First-principles data

compound; space group; method; theoretical reach of empty surface states into the gap [eV]; theoretical reach of filled surface states into the gap [eV]; theoretical part of the gap that surface states fill [eV]
ordered PbTe0.5Se0.5; #166; a search for surface states (r²SCAN+rVV10); 0.00; 0.00; 0.00
Ca2PI; #166; a search for surface states (r²SCAN); 0.00; 0.02; 0.02
Li4Sr3Ge2N6; C2/m; a search for surface states (r²SCAN); 0.88; 0.01; 0.89
calcite LuBO3; R-3c; a search for surface states (r²SCAN); 0.28; 0.50; 0.78